According to optB88-vdW, Fe3Co3Pt2 (Pmmm) has a density of states N(E) averaged over approximately E_F ± 0.2 eV of 0.984 states/eV per atom, a spin polarisation in the vicinity of the Fermi level of -59.83 % and a largest atomic spin magnetic moment of 2.809 μB.
According to PBEsol, MgZn3O4 (P3m1) (remark: without LO-TO splitting) has a highest-frequency Γ mode without LO–TO splitting of 586 1/cm.
At the GFN1-xTB (tight binding) level, Pb6SeTe5 (P-3m1) (-1% uniaxial strain along [11-20]) shows an energy relative to the unstrained structure of 0.492 meV per atom and a tension-positive uniaxial stress of -0.539 GPa.
According to PET-OMat-S (machine-learned potential), N6NiSc5 (No. 164) has an atomic volume of 10.9 Å³/atom.
At the PBE level, La2MgO4 (No. 139) ([110] axis strained uniaxially by +1.6%) shows a length of lattice vector a of 3.951 Å, a cell parameter along the c axis of 12.52 Å, a density ρ of 6.221 g/cm^3, a mean nearest-neighbor separation of 2.145 Å, a shortest La–neighbor distance in the first coordination shell of 2.309 Å and a longest La–X distance (X = first-shell neighbor) of 2.868 Å.
According to SevenNet-l3i5 (machine-learned potential), Ag9InSbSn (No. 99) has an elastic tensor component C44 of 9.45 GPa, a ν_VRH of 0.434, a longitudinal wave velocity of the polycrystalline aggregate of 3.108 km/s, a speed of sound (shear waves, polycrystal) of 1.061 km/s and a Debye temperature from elastic constants of 133.3 K.
At the SCAN level, Si4TaZr (No. 22) (remark: doubtful: it includes the strain energy of another functional's geometry) shows a formation enthalpy of -0.45 eV/atom.
At the PET-OMat-S+D3(BJ) (machine-learned potential) level, Zr2S3Se (P3m1) shows an elastic tensor component C44 of 14.40 GPa.
According to PBEsol, galena (PbS) ([111] axis strained uniaxially by +1.2%) has an energy relative to the unstrained structure of 0.604 meV per atom and a tension-positive uniaxial stress of 0.652 GPa.
According to WC, KFe2BiAs (I4mm) (+1.5% biaxial strain in the (100) plane) has an atomic volume of 21.4 Å³/atom.
At the MEAM (force field) level, FeMnNi2 (No. 47) (ε_biax = +0.8% in the (001) plane) (remark: not the ground state) shows an energy relative to the unstrained structure of 1.361 meV per atom and an average in-plane stress (σ_xx + σ_yy)/2 (tensile > 0) of 2.339 GPa.
At the optB88-vdW level, Ti3NbN4 (Cmmm) (on the lattice of Zr3NbN4) shows a density of states N(E) averaged over approximately E_F ± 0.2 eV of 0.557 states/eV per atom.
According to LAK, CGeSi2 (No. 156) ([0001] axis strained uniaxially by -1.2%) has an atomic volume of 15.5 Å³/atom.
At the r2SCAN level, NbS8W3 (No. 25) (lattice parameters set to NbW3Se8 values) (remark: doubtful) shows a density of states N(E) averaged over approximately E_F ± 0.4 eV of 0.209 states/eV per atom.
According to EAM (force field), AuNi3 (No. 44) (ε_biax = +1.5% in the (010) plane) has an energy relative to the unstrained structure of 4.173 meV per atom and an average in-plane stress (σ_xx + σ_yy)/2 (tensile > 0) of 3.366 GPa.
At the PBE level, a sheet of Hf2Zr2Se3S5 (+3% biaxial strain in its plane) shows a direction-averaged hole mass m_h (harmonic mean) of 0.231 m_e, an energy relative to the unstrained structure of 17.51 meV per atom and an average in-plane stress (tensile positive) of 2.314 N/m.